HSE06 run on Na4AuIBrCl in P2/m, monoclinic (remark: doubtful: it includes the strain energy of another functional's geometry) finished: energy of mixing from Na4AuBr2Cl and Na4AuI2Cl in the P2/m structure = -2.534 meV/atom